HSE12s predicts that the (100) surface of Sn5Se5S [C2/m] (18.3 Å film) has a calculated band-gap energy of 0.00 eV.